First-principles data

Calculations on O-deficient, Mn-doped monoclinic ZrO₂ (P21/c), 9.38% of cation sites holding Mn and 4.69% of O sites empty for charge neutrality (stress-free, one quasi-random Zr29Mn3O61 cell) with r2SCAN+rVV10 yield a Bader charge of Mn (average) of 1.52 e, a Bader charge of Zr (average) of 2.67 e and a Bader charge of O (average) of -1.34 e.
With r2SCAN+rVV10, we obtain for O-deficient, Mn-doped monoclinic Hf₀.₅Zr₀.₅O₂ (P21/c), 3.12% of cation sites holding Mn and 1.56% of O sites empty for charge neutrality (stress-free, one quasi-random Zr16Hf15MnO63 cell) a Bader charge of Mn (average) of 1.51 e, a Bader charge of Hf (average) of 2.72 e, a Bader charge of Zr (average) of 2.68 e and a Bader charge of O (average) of -1.35 e.